gaseous Si(OEt)2, name: diethoxosilicon | ωB97X-D3(BJ) | shortest Si-O distance (center to ligand) 1.637 Å | longest Si-O distance (center to ligand) 1.659 Å | O-Si-O angle 101 degrees
gaseous Si(OMe)3(acac), acac: acetylacetonato | PBE0-D3(BJ) | shortest Si-O distance (centre to ligand) 1.640 Å | longest Si-O distance (centre to ligand) 1.936 Å | intrinsic atomic orbital charge on the central Si 1.77 e | Bader charge on the central Si 3.28 e
gaseous Si(OH)3(OMe)⁺, doublet, cation of: trihydroxy(methoxy)silane | ωB97X-D3(BJ) | shortest Si-O distance (center to ligand) 1.593 Å | longest Si-O distance (center to ligand) 1.802 Å | smallest O-Si-O angle 99 degrees | largest O-Si-O angle 118 degrees
trigonal silicon(IV) oxide (P3$_1$21, No. 152), alpha-quartz form, [10$\bar{1}$0] tensile test, cell otherwise relaxed | r2SCAN meta-GGA | shortest Si-O distance (among the unstrained crystal's neighbours, at the highest stress) 1.62 Å | longest Si-O distance (among the unstrained crystal's neighbours, at the highest stress) 1.89 Å